DFT results

Q: What does r2SCAN on HSE06 geometries give for Rh replacing Ti (RhTi) in rutile TiO2 (charge +2, spin 3/2, about C2 symmetry, nucleus: O with 3 Ti at 1.93 to 1.99 Å, 4.5 Å from the atom with the most spin, mean of 4 alike) (remark: the ground state is unsure; in a test radical the isotropic part was over 25% off the all-electron value)?
A: The a_iso(¹⁷O) is -0.62 MHz and the ¹⁷O dipolar hyperfine coupling T (A∥ = a_iso + 2T) is -0.79 MHz.

Q: What does HSE06 give for the In–Nb complex (InHf–NbHf) in monoclinic HfO2 (P21/c, #14) (charge +1, spin 1/2, about C1 symmetry, nucleus: O with 2 Hf at 2.03 to 2.09 Å and 1 In at 2.09 Å, 2.81 Å from the atom with the most spin)?
A: The a_iso(¹⁷O) is -3.31 MHz, the ¹⁷O dipolar hyperfine coupling T (A∥ = a_iso + 2T) is -3.87 MHz, the CQ(¹⁷O) is -1.99 MHz, the quadrupolar asymmetry parameter ηQ is 0.48, the spin density integrated over the atom's Voronoi cell is 0.019 electrons and the Ns↑ − Ns↓ in the atom's PAW sphere is 0.001 electrons.

Q: What does PBEsol on HSE06 geometries give for the Mg–vacancy complex (MgZr–VO) in m-ZrO2 (charge -1, spin 1/2, on the O site with 3 Zr at a mean 2.09 Å, about C1 symmetry, nucleus: O with 4 Zr at 2.16 to 2.28 Å, 2.23 Å from the atom with the most spin)?
A: The a_iso(¹⁷O) is -6.67 MHz, the ¹⁷O dipolar hyperfine coupling T (A∥ = a_iso + 2T) is -1.57 MHz, the CQ(¹⁷O) is -0.55 MHz and the spin density integrated over the atom's Voronoi cell is 0.012 electrons.

Task: estimate the HSE06 result for the Sn–Zn complex (SnGa–ZnGa) in InGaZnO4 (P2/m, #10) (Ga and Zn ordered in rows, charge +1, spin 1/2, about C1 symmetry, nucleus: O with 2 Ga at 1.90 to 2.15 Å and 2 Zn at 1.97 to 2.02 Å, 2.65 Å from the atom with the most spin).
Answer: a_iso(¹⁷O) -10.3 MHz, ¹⁷O dipolar hyperfine coupling T (A∥ = a_iso + 2T) -9.46 MHz, CQ(¹⁷O) -2.65 MHz, quadrupolar asymmetry parameter ηQ 0.75, spin density integrated over the atom's Voronoi cell 0.052 electrons and Ns↑ − Ns↓ in the atom's PAW sphere 0.002 electrons

Task: estimate the DD-PBE0 on HSE06 geometries result for the N–vacancy complex (NO–VY) in bixbyite Y2O3 (charge +1, spin 1/2, on the Y site with 6 O at a mean 2.28 Å, about C1 symmetry, nucleus: O with 4 Y at 2.27 to 2.33 Å, 3.84 Å from the atom with the most spin, mean of 2 alike).
Answer: a_iso(¹⁷O) -1.72 MHz, ¹⁷O dipolar hyperfine coupling T (A∥ = a_iso + 2T) -1.04 MHz, CQ(¹⁷O) -0.83 MHz and spin density integrated over the atom's Voronoi cell 0.006 electrons

Task: estimate the HSE06 result for the C–Ge complex (CO–GeGa) in β-Ga2O3 (C2/m, #12) (charge 0, spin 1/2, on the Ga site with 4 O at a mean 1.84 Å and the O site with 3 Ga at a mean 1.87 Å, about C1 symmetry, nucleus: O with 3 Ga at 1.85 to 1.94 Å, 2.96 Å from the atom with the most spin).
Answer: a_iso(¹⁷O) -11.4 MHz, ¹⁷O dipolar hyperfine coupling T (A∥ = a_iso + 2T) -4.59 MHz, CQ(¹⁷O) 6.63 MHz, quadrupolar asymmetry parameter ηQ 0.09, spin density integrated over the atom's Voronoi cell 0.031 electrons and Ns↑ − Ns↓ in the atom's PAW sphere 0.001 electrons

Q: What does PBEsol on HSE06 geometries give for the F–F complex (FO–FO) in α-Al2O3 (charge +1, spin 1/2, about C2 symmetry, nucleus: O with 4 Al at 1.85 to 2.00 Å, 3.64 Å from the atom with the most spin) (remark: this charge is never the stable one)?
A: The a_iso(¹⁷O) is -17.5 MHz, the ¹⁷O dipolar hyperfine coupling T (A∥ = a_iso + 2T) is -1.23 MHz, the CQ(¹⁷O) is 2.47 MHz and the spin density integrated over the atom's Voronoi cell is 0.014 electrons.

Q: What does DD-PBE0 on HSE06 geometries give for the B–Si complex (BSi–SiHf) in zircon-type HfSiO4 (charge -2, spin 1/2, about Cs symmetry, nucleus: O with 1 Si at 1.63 Å and 2 Hf at 2.08 to 2.34 Å, 4.71 Å from the atom with the most spin)?
A: The a_iso(¹⁷O) is -8.16 MHz, the ¹⁷O dipolar hyperfine coupling T (A∥ = a_iso + 2T) is -1.03 MHz, the CQ(¹⁷O) is -2.90 MHz and the spin density integrated over the atom's Voronoi cell is 0.006 electrons.

Q: What does r2SCAN on HSE06 geometries give for the C–Zr complex (CSi–ZrSi) in low quartz (SiO2) (charge +1, spin 1/2, about C1 symmetry, nucleus: O with 1 Si at 1.68 Å, with the most spin) (remark: in a test radical the isotropic part was over 25% off the all-electron value)?
A: The a_iso(¹⁷O) is -96.0 MHz and the ¹⁷O dipolar hyperfine coupling T (A∥ = a_iso + 2T) is -130 MHz.

Q: What does DD-PBE0 on HSE06 geometries give for N on O's site next to a vacancy of O in rutile GeO2 (P42/mnm) (charge 0, spin 1/2, about C2v symmetry, nucleus: O with 3 Ge at 1.88 to 1.92 Å, 3.52 Å from the atom with the most spin, mean of 2 alike) (remark: this charge is never the stable one)?
A: The a_iso(¹⁷O) is -29.4 MHz, the ¹⁷O dipolar hyperfine coupling T (A∥ = a_iso + 2T) is -2.72 MHz, the CQ(¹⁷O) is 8.55 MHz and the spin density integrated over the atom's Voronoi cell is 0.021 electrons.

Task: estimate the r2SCAN on HSE06 geometries result for Cr replacing Hf (CrHf) in HfZrO4 (Pc, #7) (polar orthorhombic phase, Hf and Zr in alternate (001) planes, charge +1, spin 1/2, about C1 symmetry, nucleus: O with 1 Cr at 1.83 Å, 1 Hf at 2.09 Å and 1 Zr at 2.24 Å, 1.83 Å from the atom with the most spin) (remark: may be spin-contaminated; in a test radical the isotropic part was over 25% off the all-electron value).
Answer: a_iso(¹⁷O) 2.12 MHz and ¹⁷O dipolar hyperfine coupling T (A∥ = a_iso + 2T) -5.28 MHz

Q: What does HSE06 give for Li on Mg's site next to N on O's site in MgO (Fm-3m) (charge +3, spin 1/2, about Cs symmetry, nucleus: O with 6 Mg at 2.09 to 2.15 Å, 2.56 Å from the atom with the most spin)?
A: The a_iso(¹⁷O) is -1.72 MHz, the ¹⁷O dipolar hyperfine coupling T (A∥ = a_iso + 2T) is -4.48 MHz, the CQ(¹⁷O) is 0.91 MHz, the quadrupolar asymmetry parameter ηQ is 0.67, the spin density integrated over the atom's Voronoi cell is 0.024 electrons and the integrated p spin density inside the atomic PAW sphere is 0.020 electrons.

Task: estimate the DD-PBE0 on HSE06 geometries result for the Mg–O complex (MgC–OC) in C (Fd-3m, #227) (charge 0, spin 1, about Cs symmetry, nucleus: O with 2 C at 1.42 Å and 1 Mg at 1.73 Å, part of the defect, 2.08 Å from the atom with the most spin) (remark: the ground state is unsure).
Answer: a_iso(¹⁷O) -88.1 MHz, ¹⁷O dipolar hyperfine coupling T (A∥ = a_iso + 2T) -7.46 MHz, CQ(¹⁷O) -12.3 MHz and spin density integrated over the atom's Voronoi cell 0.099 electrons

Task: estimate the HSE06 result for Sb on Sn's site next to Zn on Sn's site in rutile SnO2 (P42/mnm) (charge +1, spin 1, about C1 symmetry, nucleus: O with 2 Sn at 2.17 to 2.18 Å and 1 Zn at 2.22 Å, 2.9 Å from the atom with the most spin).
Answer: a_iso(¹⁷O) -24.8 MHz, ¹⁷O dipolar hyperfine coupling T (A∥ = a_iso + 2T) -66.4 MHz, CQ(¹⁷O) -13.7 MHz, quadrupolar asymmetry parameter ηQ 0.11, spin density integrated over the atom's Voronoi cell 0.924 electrons and Ns↑ − Ns↓ in the atom's PAW sphere 0.013 electrons